When a missing Ga atom in CsGaSe₃ [P2₁/c, No. 14] (growth conditions most conducive to defect formation) is calculated with r2SCAN+rVV10 with HSE06 band edges (remark: further charges may be stable), the E_f(q = +1, EF = E_VBM) is 0.45 eV, the E_f(q = 0, EF = E_VBM) is 1.27 eV and the E_f(q = -1, EF = E_VBM) is 2.13 eV.
We ran r2SCAN with HSE06 band edges on Pb on Sn's site in rutile SnO2 [P42/mnm] (in the growth that favours it most) and found that its E_f(q = 0, EF = E_VBM) is 1.01 eV.
When N on Ga's site in GaAl3N4 [P-43m] (in the growth that favours it most) is calculated with r2SCAN with HSE06 band edges, the E_f(q = +2, EF = E_VBM) is 5.73 eV, the E_f(q = +1, EF = E_VBM) is 6.97 eV, the E_f(q = 0, EF = E_VBM) is 9.19 eV, the E_f(q = -1, EF = E_VBM) is 12.05 eV and the E_f(q = -2, EF = E_VBM) is 16.33 eV.
When a missing Zr atom in Ca₃HfZr₂N₆ [C2/m, No. 12] (growth conditions most conducive to defect formation) is calculated with r2SCAN with HSE06 band edges (remark: further charges may be stable), the E_f(q = +2, EF = E_VBM) is 4.89 eV, the E_f(q = 0, EF = E_VBM) is 7.27 eV, the E_f(q = -2, EF = E_VBM) is 9.02 eV, the E_f(q = -3, EF = E_VBM) is 9.16 eV and the E_f(q = -4, EF = E_VBM) is 10.02 eV.
When B substituting for O in cubic Sc₂O₃ [Ia3̄, No. 206] (growth conditions most conducive to defect formation) is calculated with r2SCAN with HSE06 band edges, the E_f(q = +3, EF = E_VBM) is -7.43 eV, the E_f(q = +2, EF = E_VBM) is -3.73 eV, the E_f(q = 0, EF = E_VBM) is 4.39 eV, the E_f(q = -1, EF = E_VBM) is 8.56 eV, the E_f(q = -2, EF = E_VBM) is 13.93 eV and the E_f(q = -3, EF = E_VBM) is 18.78 eV.
When Cr substituting for Cd in Cd₄TeSe₃ [Pmm2, No. 25] (Wyckoff position 2h (0.5, 0.26, 0.54), at the chemical potential limit most favourable to the defect) is calculated with r2SCAN+rVV10 with HSE06 band edges, the E_f(q = +2, EF = E_VBM) is 0.71 eV, the E_f(q = +1, EF = E_VBM) is 0.48 eV, the E_f(q = 0, EF = E_VBM) is 0.90 eV and the E_f(q = -1, EF = E_VBM) is 2.44 eV.
We ran r2SCAN with HSE06 band edges on the H interstitial in Sr₃CaHf₄O₁₂ [Pm, No. 6] (growth conditions most conducive to defect formation) and found that its E_f(q = +1, EF = E_VBM) is -1.80 eV and its E_f(q = -1, EF = E_VBM) is 6.47 eV.
We ran r2SCAN with HSE06 band edges on a missing S atom in Li₂SrGeS₄ [I4̄2m, No. 121] (growth conditions most conducive to defect formation) (remark: further charges may be stable) and found that its E_f(q = +2, EF = E_VBM) is -0.62 eV, its E_f(q = +1, EF = E_VBM) is 0.28 eV and its E_f(q = 0, EF = E_VBM) is 1.40 eV.